compound	symmetry	theory	result
tetragonal BaLa2Ta2N6	I4/mmm	r²SCAN	Ba-projected ⟨ωph⟩ 107 cm^-1; La-projected ⟨ωph⟩ 127 cm^-1; Ta-projected ⟨ωph⟩ 172 cm^-1; N-projected ⟨ωph⟩ 433 cm^-1
monoclinic NaBiO2	C2/c	r²SCAN	Na-projected ⟨ωph⟩ 170 cm^-1; Bi-projected ⟨ωph⟩ 108 cm^-1; O-projected ⟨ωph⟩ 337 cm^-1
FrBaSbS4	P21/m	r2SCAN+rVV10	Fr-projected ⟨ωph⟩ 41 cm^-1; Ba-projected ⟨ωph⟩ 79 cm^-1; Sb-projected ⟨ωph⟩ 164 cm^-1; S-projected ⟨ωph⟩ 205 cm^-1
Mg2CdZnO4	I-42m	r²SCAN	Mg-projected ⟨ωph⟩ 351 cm^-1; Cd-projected ⟨ωph⟩ 127 cm^-1; Zn-projected ⟨ωph⟩ 183 cm^-1; O-projected ⟨ωph⟩ 437 cm^-1
Dy3NiAlS7	P63	r²SCAN	Dy-projected ⟨ωph⟩ 100 cm^-1; Ni-projected ⟨ωph⟩ 153 cm^-1; Al-projected ⟨ωph⟩ 345 cm^-1; S-projected ⟨ωph⟩ 247 cm^-1
Hf2ZrC2	R-3m	r²SCAN	Hf-projected ⟨ωph⟩ 138 cm^-1; Zr-projected ⟨ωph⟩ 219 cm^-1; C-projected ⟨ωph⟩ 550 cm^-1
trigonal CdAlIO6	P-31c	r²SCAN	Cd-projected ⟨ωph⟩ 120 cm^-1; Al-projected ⟨ωph⟩ 422 cm^-1; I-projected ⟨ωph⟩ 284 cm^-1; O-projected ⟨ωph⟩ 490 cm^-1
orthorhombic Ag2PdO2	Immm	r²SCAN	Ag-projected ⟨ωph⟩ 95 cm^-1; Pd-projected ⟨ωph⟩ 184 cm^-1; O-projected ⟨ωph⟩ 379 cm^-1